First-principles data

[PET-OMat-S (machine-learned potential)] Ge₂BiInSe₅ (#8) (remark: without LO-TO splitting): maximum zone-center phonon frequency (no LO-TO splitting) = 187 cm^-1
[PBEsol] CaLaCeZn (#139): c13 = 19.12 GPa, c33 = 24.47 GPa, c44 = 26.77 GPa, maximum site-projected spin moment = 0.790 Bohr magnetons, VRH Poisson's ratio = 0.263, polycrystalline P-wave velocity = 2.944 km s⁻¹
[r2SCAN50] CsH2PO3S (Cm): calculated smallest valence-to-conduction band gap at the same k-point = 8.617 eV
[r2SCAN] SiC (Imm2): min. optical phonon freq. at Γ (imag. as negative) = 324.5 cm^-1
[PBEsol] MoTaC₂ (#194) (remark: without LO-TO splitting): maximum zone-center phonon frequency (no LO-TO splitting) = 698 cm^-1
[SOGGA] ZnInGaS₃Te (#1) (remark: doubtful: it includes the strain energy of another functional's geometry): ΔHf = -0.55 eV/atom
[r2SCAN] MgSnSe₃ (#148): ΔHf = -0.78 eV/atom
[HSE06] HgAt (#216): calculated VBM–CBM gap = 0.00 eV
[r2SCAN] PtCu (Pmma): ΔHf = -0.13 eV/atom
[TASK] Li₂BrClF₈ (#81) (remark: doubtful): electron effective mass m* = 8.08 m_e
[PBEsol] ordered ZrSi₀.₂₅Ge₀.₇₅Te₀.₅Se₀.₅ (#42): ΔHf = -1.00 eV/atom
[r2SCAN] Ga₄SnSb₂Te (#121): calculated VBM–CBM gap = 0.36 eV